Calculated properties

RPBE on r2SCAN geometries run on F-terminated Si(100)-(2×1) (one F per dimer atom), recoil ejection of SiF from the surface, kick 50° from the outward normal at a random open azimuth to the group SiF as a whole, which has 3 Si-Si bonds to the surface and whose Si lies 1.51 Å below the highest atom, 1.18 nm² cell at 0 K (remark: the same calculation in r2SCAN missed its lab check on differences between elements' cohesive energies) finished: unrelaxed removal energy of neutral SiF (all atoms fixed) = 5.46 eV